First-principles data

| compound | case | method | remark | result |
|---|---|---|---|---|
| amorphous 2:1:2 indium-gallium-zinc oxide | O atom (bonded to 2 In and 2 Ga at 1.96 to 2.34 Å), defect-free, quenched sample 4 | LAK on r2SCAN geometries | such values missed their lab check; a learned potential made the glass | quadrupole coupling C_Q of ¹⁷O 2.30 MHz |
| the gas-phase dissociative electron attachment e⁻ + Fe(C4H6)(CO)2 → Fe(C4H6)(CO)⁻ + CO | ligand: butadiene | ωB97M-V//ωB97X-D3(BJ) | not checked against measurements; a ground state's spin is unsure | thermochemical threshold energy at 0 K 0.29 eV |